crystal  case  theory  remark  shortest As-Si distance from the solute [Å]  Bader charge of the As solute [e]  Voronoi volume of the As solute [Å³]
As substituting for Si at the Σ13 (510)[001] symmetric tilt grain boundary in diamond-cubic Si  most stable site, charge +1, one solute atom per 1.51 nm²  r²SCAN  no finite-size charge correction  2.37  -1.22  21.4